DFT results

| crystal | symmetry | system | functional | remark | result |
|---|---|---|---|---|---|
| Hg₂Zn₅S₇ | #119 | -2% biaxial strain in the (001) plane | r2SCAN | - | computed energy gap 1.09 eV |
| C₁₆H₁₀HgN₄O₂ | #2 | at 4.5 GPa | HSE06+D3(BJ) | - | computed energy gap 2.19 eV |
| YRh₃Si₂ | #191 | - | HSE06 | - | computed energy gap 0.00 eV |
| In₂GaAs₃ | #12 | - | PET-OMat-S (machine-learned potential) | - | volume per atom 23.1 Å³/atom |
| NaP₃ | #12 | - | PBEsol | - | volume per atom 29.4 Å³/atom |
| AgZnGaS₃ | #8 | - | PET-OMAD-S (machine-learned potential) | - | volume per atom 20.4 Å³/atom |
| cubic K₂TeBr₆ | #225 | -2% uniaxial strain along [001] | DD-PBE0 | - | computed minimum direct band gap 3.678 eV |
| LiGaC4N4 | P-43m | - | PET-OMAD-S+D3(BJ) (machine-learned potential) | without LO-TO splitting | maximum zone-center phonon frequency (no LO-TO splitting) 2264 cm⁻¹ |
| NaPb2Fe2N3 | C2/c | - | PBEsol | - | density of states within about 0.4 eV of the Fermi energy 0.454 states/eV per atom |
| Mn3CuPtNi7 | Pmmm | - | PBEsol | - | volume per atom 11.3 Å³/atom |
| Pt₂PN₃ | #4 | - | r2SCAN | - | CBM effective mass 0.22 m0 |
| Mg₂C₃ | #58 | - | AM05 | - | optical transition energy (median) 4.635 eV |
| LiZnInSe₃ | #8 | - | PBEsol | - | bulk modulus 41 GPa |
| CrRh₆Au | #123 | - | PBEsol | - | theoretical density 13.18 g/cm³; average nearest-neighbor distance 2.622 Å; length of lattice vector a 3.783 Å; unit cell dimension c 7.624 Å; average nearest-neighbor distance at the 12-coordinate Au site 2.737 Å |
| Mn₂MoN | #166 | - | PBEsol | not the ground state | density of states within about 0.2 eV of the Fermi energy 0.933 states/eV per atom; mean Fermi speed 3.059 10⁵ m/s; degree of spin polarisation around E_F -1.27 %; maximum site-projected spin moment 1.437 Bohr magnetons; ΔE relative to P6̄m2 89.51 meV atom⁻¹ |
| LiVIrAl | #216 | - | PET-OMat-S+D3(BJ) (machine-learned potential) | - | enthalpy of formation -0.64 eV atom⁻¹ |
| Nb₅W₄Co | #123 | +3% biaxial strain in the (100) plane | PBEsol | not the ground state; doubtful | volume per atom 16.5 Å³/atom |
| La₃Au₂ | #139 | - | PBEsol | - | C33 53.11 GPa; C44 21.36 GPa; polycrystalline Poisson's ratio ν (Hill average) 0.316; longitudinal sound velocity v_l (polycrystalline) 2.735 km/s; shear sound speed (polycrystalline) 1.420 km/s; elastic Debye temperature θ_D 157.6 K |
| ZrPt₅Ag₂ | #139 | - | WC | - | density of states within about 0.2 eV of the Fermi energy 0.628 states/eV per atom |
| YInCO | R-3m | - | r2SCAN | - | harmonic average of the effective mass of holes over crystal directions 0.272 m0; Hill shear modulus 76.42 GPa; isotropic Young's modulus in the Voigt–Reuss–Hill (VRH) scheme 193.2 GPa; C11 272.5 GPa; C12 70.34 GPa |
| Pb₃SnHgS₅ | #160 | - | LDA | - | enthalpy of formation -0.69 eV atom⁻¹ |
| BaAl₂Zr₂O₈ | #147 | - | r2SCAN | - | computed minimum direct band gap 4.990 eV |
| C₁₈H₁₉F₂FeN₆O₃S₂ | #9 | - | HSE06 | doubtful | harmonic average of the effective mass of holes over crystal directions 5.051 m0 |
| Ba₃SrNi₂Sb₂O₁₂ | #115 | on the lattice of Ba3SrNi2Bi2O12 | PBEsol | doubtful | refractive index n (λ = 589 nm) 1.192; extinction coefficient at 589 nm 1.385; refractive index n (λ = 193 nm) 2.323; extinction coefficient at 193 nm 0.446 |
| TaNb3B4 | Pm-3m | +1.6% uniaxial strain along [110] | rev-vdW-DF2 | - | density of states within about 0.2 eV of the Fermi energy 0.222 states/eV per atom |
| FeNiAg2 | P4mm | on the lattice of FeNiCu2 | optPBE-vdW | - | density of states within about 0.2 eV of the Fermi energy 0.639 states/eV per atom; mean Fermi speed 3.832 10⁵ m/s; degree of spin polarisation around E_F -47.26 %; maximum site-projected spin moment 2.394 Bohr magnetons; MAE (positive for easy axis) -0.026 meV atom⁻¹; K_MCA (> 0 for an easy axis) -0.352 MJ/m³ |
| Ti₅IrGa₂ | #139 | - | HSE06 | - | density of states within about 0.2 eV of the Fermi energy 0.444 states/eV per atom; Hill shear modulus 74.60 GPa; isotropic Young's modulus in the Voigt–Reuss–Hill (VRH) scheme 192.9 GPa; C11 263.3 GPa; C12 100.1 GPa; C13 121.1 GPa |
| In3Al2P5 | R3m | - | PBEsol | - | harmonic average of the effective mass of holes over crystal directions 0.233 m0; Hill shear modulus 36.64 GPa; isotropic Young's modulus in the Voigt–Reuss–Hill (VRH) scheme 94.35 GPa; C11 129.9 GPa; C12 49.50 GPa |
| Ti₂MnFeIr₂Al₂ | #115 | - | r2SCAN+rVV10 | doubtful | min. optical phonon freq. at Γ (imag. as negative) 116.6 cm⁻¹ |
| InAl₄P₂As₃ | #119 | - | HSE06 | - | computed minimum direct band gap 1.954 eV; harmonic average of the effective mass of holes over crystal directions 0.290 m0; Hill shear modulus 42.89 GPa; isotropic Young's modulus in the Voigt–Reuss–Hill (VRH) scheme 108.7 GPa; C11 143.9 GPa; C12 31.93 GPa |
| Cd₂HgSSe₂ | #164 | - | r2SCAN | - | density of states within about 0.2 eV of the Fermi energy 0.312 states/eV per atom |
| HfO₂ | #137 | - | HSE06 | doubtful: the result may have an error that comes from the set-up or the analysis | CBM effective mass 0.80 m0 |